r2SCAN+rVV10 gives a van der Waals stack of 4 WSe2 monolayers in the sequence AbA–BaB–AbA–BaB (anion positions in capital letters, lowest atomic plane first) (remark: not checked against measurements) an interlayer binding energy (per interface) of 22.47 meV/Å², an electrostatic potential step (vacuum above minus below) of 0.0 mV and an out-of-plane 2D polarization (positive upward) of 0.000 pC/m. DFT (LDA) gives a 4-layer stack of MoS2 in AbA BcB AbA BcB stacking (sites lettered from the bottom, anions in capitals) (remark: not checked against measurements; the LDA lacks long-range dispersion) an interlayer binding energy (per interface) of 12.63 meV/Å². r2SCAN+rVV10 predicts that a 5-layer stack of WS2 in AbA BcB CaC AcA CbC stacking (sites lettered from the bottom, anions in capitals) (remark: not checked against measurements) has an interlayer binding energy (per interface) of 22.42 meV/Å², an electrostatic potential step (vacuum above minus below) of -163.2 mV and an out-of-plane 2D polarization (positive upward) of -1.445 pC/m. DFT (LDA) gives a 5-layer stack of BN in Ab Ca Ab Bc Cb stacking (sites lettered from the bottom, anions in capitals) (remark: not checked against measurements; the LDA lacks long-range dispersion) an interlayer binding energy (per interface) of 10.21 meV/Å². rev-vdW-DF2 predicts that an α-In2Se3 bilayer whose upper layer (4-fold side down) shifts laterally from BcCaB to CaAbC over an AcBbA lower layer (4-fold side up) (anion positions in capital letters, lowest atomic plane first) (remark: not checked against measurements; a layer's own planes slip at some shifts, so it may keep its form only by symmetry; sensitive to the choice of valence shells) has an interlayer binding energy of 15.73 meV/Å² and a peak interlayer shear stress of 310 MPa. DFT (LDA) predicts that monolayer WSe2 sandwiched between two MoSe2 monolayers in AbA BcB CaC registry (lettered from the bottom) (stacking written from the bottom layer up, anion sites capitalized, lattice mismatch fully accommodated by strain) (remark: not checked against measurements; the LDA lacks long-range dispersion) has an interlayer binding energy (per interface) of 12.66 meV/Å². optB86b-vdW predicts that an antiparallel bilayer of MoSe2 sliding from AbA BaB to AbA CbC stacking (anion positions in capital letters, lowest atomic plane first) (remark: not checked against measurements; sensitive to the choice of valence shells) has an interlayer binding energy (in AbA BaB stacking) of 25.22 meV/Å², a sliding barrier (out of AbA BaB stacking) of 26.91 meV per unit cell, a sliding barrier per area (out of AbA BaB stacking) of 2.869 meV/Å², a sliding barrier (out of AbA CbC stacking) of 4.60 meV per unit cell and a peak interlayer shear stress (out of AbA BaB stacking) of 606 MPa. rev-vdW-DF2 gives monolayer MoSe2 on a polar monolayer of α-In2Se3-type Ga2Se3 (2×2 on √3×√3 cells, rotated by 30°, the polar layer strained to fit, the polar layer's dipole away from MoSe2, which lies on its sixfold side) (remark: not checked against measurements) an interlayer binding energy of 16.68 meV/Å², an interlayer spacing between the facing atomic planes of 3.390 Å and an electrostatic potential step (vacuum above minus below) of -1.038 V. rev-vdW-DF2 predicts that a parallel bilayer of SnS2 on H-MoTe2 sliding from AbA BcA to AbA CaB stacking (stacking written from the bottom layer up, anion sites capitalized, lattice mismatch fully accommodated by strain) (remark: not checked against measurements; rough, as the gap is nearly or fully closed; sensitive to the choice of valence shells) has an interlayer binding energy (in AbA BcA stacking) of 21.36 meV/Å², a sliding barrier (out of AbA BcA stacking) of 38.42 meV per unit cell, a sliding barrier per area (out of AbA BcA stacking) of 3.438 meV/Å², a sliding barrier (out of AbA CaB stacking) of 5.21 meV per unit cell and a peak interlayer shear stress (out of AbA BcA stacking) of 648 MPa. DFT (LDA) predicts that a 5-layer stack of GaSe in AbbA CaaC AbbA CaaC AbbA stacking (anion positions in capital letters, lowest atomic plane first) (remark: not checked against measurements; the LDA lacks long-range dispersion) has an interlayer binding energy (per interface) of 8.88 meV/Å².